DFT results

## HfO₂(-111) (monoclinic, clean surface), N atom (in C9H17HfN2; bonded to 2 C and Hf, and to Hf of the surface; one of 2 alike) of the adsorbed product of the step HfCp(NMe2)3 → Hf(C5H5)(NMe2)2* + NMe2*, 0.76 nm⁻² coverage
PBEsol ΔSCF on r²SCAN+rVV10 geometries results
remark: not checked against measurements; the product may have lower forms
core-level N 1s binding-energy shift relative to N bonded to 2 C and Hf in gaseous HfCp(NMe2)3, a mean over 3 such atoms: 0.42 eV